Q: What does PET-OMat-S (machine-learned potential) give for CdLi2SnTe4 (I-42m, no. 121)?
A: The elastic constant C44 is 9.93 GPa, the Poisson's ratio (Hill average) is 0.350, the longitudinal speed of sound in a polycrystal is 2.776 km/s, the transverse speed of sound in a polycrystal is 1.332 km/s and the elastic Debye temperature is 138.0 K.

Q: What does r2SCAN meta-GGA give for Ru6ZnGaSn4 (P6/mmm) (remark: doubtful)?
A: The elastic constant C44 is 57.76 GPa, the Poisson's ratio (Hill average) is 0.327, the longitudinal speed of sound in a polycrystal is 4.978 km/s, the transverse speed of sound in a polycrystal is 2.526 km/s and the elastic Debye temperature is 315.8 K.

Q: What does MACE-MPA-0 (machine-learned potential) give for Ba2MoCuN (P4/mmm)?
A: The elastic constant C44 is 18.27 GPa, the Poisson's ratio (Hill average) is 0.266, the longitudinal speed of sound in a polycrystal is 3.739 km/s, the transverse speed of sound in a polycrystal is 2.113 km/s and the elastic Debye temperature is 234.1 K.

Task: estimate the MACE-MPA-0 (machine-learned potential) result for InTiZr4 (P4/mmm, no. 123).
Answer: elastic constant C44 58.97 GPa, Poisson's ratio (Hill average) 0.359, longitudinal speed of sound in a polycrystal 4.622 km/s, transverse speed of sound in a polycrystal 2.170 km/s and elastic Debye temperature 259.6 K